Simulation summary

Co4 Ni3 (I4/mmm)
functional: MACE-MPA-0 (machine-learned potential)
remark: without LO-TO splitting
highest Γ-point phonon frequency: 233 cm⁻¹

titanium monosilicide (TiSi) (Cmmm)
functional: PET-OMat-S (machine-learned potential)
remark: without LO-TO splitting
highest Γ-point phonon frequency: 369 cm⁻¹

Au1 In1 Sn1 (I4/mmm)
functional: MACE-MPA-0 (machine-learned potential)
remark: without LO-TO splitting
highest Γ-point phonon frequency: 138 cm⁻¹

C$_{16}$H$_{22}$Br$_6$F$_2$As$_2$Sn (P$\bar{1}$)
functional: PET-MAD-S 1.6+D3(BJ) (machine-learned potential)
remark: without LO-TO splitting
highest Γ-point phonon frequency: 3198 cm⁻¹

Cd2Hg3Te5 (I-4m2)
functional: PBEsol
remark: without LO-TO splitting
highest Γ-point phonon frequency: 152 cm⁻¹

Co4 Mo3 (I4/mmm)
functional: MACE-MPA-0 (machine-learned potential)
remark: without LO-TO splitting
highest Γ-point phonon frequency: 192 cm⁻¹

Bi1 Se2 Sn1 (P2$_1$/m)
functional: SevenNet-l3i5 (machine-learned potential)
remark: doubtful: it relaxed to a cell whose proportions differ from the given one's by over 8%; without LO-TO splitting
highest Γ-point phonon frequency: 114 cm⁻¹

Ag2 Al1 Pd4 Zn1 (P4/mmm)
functional: HSE06
remark: without LO-TO splitting
highest Γ-point phonon frequency: 288 cm⁻¹